Calculated properties

According to harmonic transition-state theory on optB88-vdW//rev-vdW-DF2, the decomposition of adsorbed SiIOH to adsorbed SiOH and adsorbed I on the silicon-terminated (10-11) face of hexagonal MoSi₂ (remark: the same calculation in rev-vdW-DF2 missed its lab check on barriers; the saddle has no imaginary mode on a rigid slab; the barrier may be too low, as DFT didn't follow the whole path) has a base-10 logarithm of the forward reaction rate constant in s⁻¹ at 200 °C of 10.0, a base-10 logarithm of the forward reaction rate constant in s⁻¹ at 300 °C of 10.7 and a base-10 logarithm of the forward reaction rate constant in s⁻¹ at 400 °C of 11.1.